Calculated properties

## C$_{10}$H$_{14}$O$_{4}$Pt (P-1), -0.5% biaxial strain in the (001) plane
HSE06 results
mean electron effective mass: 2.45 m_e

## Mn$_{2}$HfCa$_{3}$O$_{9}$ (P-3m1)
TASK results
net magnetic moment: 0.00 μB/atom

## NaScW2O8 (P-3m1), on the lattice of NaAlW2O8
DD-r2SCANH results
onset of strong absorption (10 per μm): 7.403 eV
reflectance at 589 nm: 8.591 %
refractive index at 589 nm: 1.829
extinction coefficient at 589 nm: 0.000
refractive index at 193 nm: 2.178
extinction coefficient at 193 nm: 0.000

## Os$_{4}$Sr$_{2}$GeP$_{3}$ (Amm2), on the lattice of Sr2Fe4GeP3
r2SCAN results
mean distance to the nearest neighbour: 2.452 Å
mean distance from the Os site to its 4 nearest neighbours: 2.320 Å